Q: What does r2SCAN + SOC give for MoWTe₄ (P6̄m2)?
A: The VB spin splitting is 570 meV.

Task: estimate the r2SCAN + SOC result for B20 manganese monogermanide.
Answer: mL(Mn) with the spin axis along [0 1 0.62] 0.016 μB and orbital contribution to the Mn magnetic moment with spins oriented along the a axis 0.014 μB

Task: estimate the r2SCAN + SOC result for positive charge carriers (holes) in Sb₂Se₂S (R3̄m) (remark: The undoped crystal's own electrons and holes change the coefficient by 10 μV/K or more up to 10¹⁸ per cm³ at 300 K, up to 10¹⁹ at 600 K and up to 10²⁰ at 900 K, and the second set's often at heavier doping and lower temperature too. Those values hang on the gap, and on giving electrons and holes the same relaxation time. r2SCAN usually makes a gap too narrow. HSE06 gives these bands a gap of 0.18 eV).
Answer: peak relaxation-time-normalized power factor at 300 K with S at least 100 μV K⁻¹ in absolute value 16 ×10¹⁰ W/(m K² s)

Task: estimate the r2SCAN with HSE06 band edges result for antisite Ta on the Bi sublattice (Ta(Bi)) in Ta₃Bi₇O₁₈ (P1) (1a position (0.62, 0.8, 0.62), optimal growth conditions for forming this defect) (remark: further charges may be stable).
Answer: defect formation energy with EF halfway between the VBM and CBM 0.49 eV

Q: What does DD-RSH-CAM give for substitutional Ti on the Al site (Ti(Al)) in dialuminum triselenide (Cc) (Wyckoff site 4a, x = 0.03, y = 0.25, z = 0.5)?
A: The donor level (0/+1) above Ev is 0.60 eV and the acceptor level (-1/0) below Ec is 1.29 eV.

Task: estimate the r2SCAN + SOC result for NbVFe2 (P4/mmm).
Answer: magnetic anisotropy energy density -0.041 MJ/m³ and magnetocrystalline anisotropy (MCA) -0.0047 meV per magnetic atom

Task: estimate the r2SCAN with HSE06 band edges result for substitutional Al on the Sn site (Al(Sn)) in Nb₄SnBa₆O₁₈ (R3̄m) (growth conditions giving the lowest defect formation energy).
Answer: defect formation energy with EF halfway between the VBM and CBM 0.37 eV

Task: estimate the HSE06 + SOC result for In0.4375Al0.5625P/AlAs on AlAs(001).
Answer: band offset CBM(second layer) − CBM(first layer) -0.006 eV

Q: What does GW (G₀W₀@r2SCAN) give for CuLaO₃ (Ama2)?
A: The computed E_gap is 2.18 eV.

Q: What does r2SCAN + SOC give for CrGaF₅ (C2/c)?
A: The mL(Cr) with the spin axis along [−0.03 0 1] is -0.025 μB.

Q: What does r2SCAN+rVV10 give for AgLa₃O (Cmcm)?
A: The plasma frequency ωp is 1.77 eV, the rms Fermi velocity ⟨v_F²⟩^(1/2) is 2.26 ×10⁵ m/s, the λ × ρ0 is 39.2 ×10⁻¹⁶ Ω m², the smallest principal plasma frequency is 1.54 eV, the maximum plasma energy ħω_p is 2.13 eV and the figure of merit ρλ along the optimal transport axis is 26.3 ×10⁻¹⁶ Ω m².

Q: What does r²SCAN give for FeHf₂ (I4/mcm)?
A: The TCW is -119 K.

Task: estimate the r2SCAN with HSE06 band edges result for substitutional Sb on the Sn site (Sb(Sn)) in SnHfO₄ (Cmmm) (growth conditions giving the lowest defect formation energy).
Answer: defect formation energy with EF halfway between the VBM and CBM -0.74 eV

Task: estimate the r2SCAN + SOC result for electron transport in magnesium ultraphosphate (P2₁/c).
Answer: Seebeck coefficient (1e+18 cm⁻³ doping, 300 K) -420 μV K⁻¹, Seebeck coefficient (1e+19 cm⁻³ doping, 300 K) -228 μV K⁻¹ and Seebeck coefficient (1e+20 cm⁻³ doping, 300 K) -76 μV K⁻¹

Task: estimate the r2SCAN+rVV10 shifted to the HSE06 gap result for K2TiP2 (Ibam).
Answer: coefficient of direct absorption for 589 nm light 7.5 per μm

Task: estimate the r2SCAN + SOC result for CrNiBaS₃ (Cmcm).
Answer: Cr orbital magnetic moment (spin quantization axis along b) -0.025 μB and μ_orb of Cr (spins ∥ c) -0.019 μB

Q: What does r²SCAN give for amorphous antimony-selenium (18 at.% Sb and 82 at.% Se)?
A: The static k value is 12.089.

Task: estimate the HSE06 + SOC result for positive charge carriers (holes) in BaAl₂O₇B₂ (R32) (remark: The holes are so heavy that they may hop rather than move in bands, which the calculation assumes).
Answer: Seebeck coefficient (1e+18 cm⁻³ doping, 900 K) 863 μV K⁻¹, Seebeck coefficient (1e+19 cm⁻³ doping, 900 K) 664 μV K⁻¹, Seebeck coefficient (1e+20 cm⁻³ doping, 900 K) 466 μV K⁻¹ and Seebeck coefficient (1e+21 cm⁻³ doping, 900 K) 267 μV K⁻¹

Task: estimate the r2SCAN+rVV10 with HSE06 band edges result for substitutional Mn on the Al site (Mn(Al)) in zinc-blende aluminium antimonide.
Answer: acceptor ionization energy (-1/0) 0.24 eV and acceptor level (-1/0) below Ec 1.52 eV

Task: estimate the r2SCAN with HSE06 band edges result for a F interstitial (Fᵢ) in L-Mg₂NF (growth conditions giving the lowest defect formation energy).
Answer: E_f(q = +2, EF = E_VBM) 1.57 eV and E_f(q = 0, EF = E_VBM) 2.94 eV

Task: estimate the r²SCAN result for AuRh₂Ti₂ (P4/mbm).
Answer: EFG Vzz (Au) 20.3 ×10²¹ V/m², gold electric field gradient (EFG) asymmetry parameter 0.00, Au quadrupolar coupling magnitude 269 MHz and highest-frequency Au NQR line 135 MHz

Q: What does r2SCAN + SOC give for Sc2Fe (C2/m)?
A: The magnetic anisotropy energy density is 0.095 MJ/m³ and the magnetocrystalline anisotropy (MCA) is 0.036 meV per magnetic atom.

Task: estimate the r2SCAN + SOC result for TlCuHfSe3 (Cmcm) (remark: The undoped crystal's own electrons and holes change the coefficient by 10 μV/K or more up to 10¹⁸ per cm³ at 600 K and up to 10¹⁹ at 900 K, and the second set's often at heavier doping and lower temperature too. Those values hang on the gap, and on giving electrons and holes the same relaxation time. r2SCAN usually makes a gap too narrow. HSE06 gives these bands a gap of 1.19 eV).
Answer: undoped Seebeck coefficient at 300 K in the density-of-states scattering model 261 μV K⁻¹

Q: What does r²SCAN give for the 197Au Mössbauer spectrum of Sc4AuSnN (Cmcm)?
A: The electric quadrupole splitting at the gold nucleus is 4.16 mm/s, the EFG Vzz (Au) is 38.9 ×10²¹ V/m² and the gold electric field gradient (EFG) asymmetry parameter is 0.23.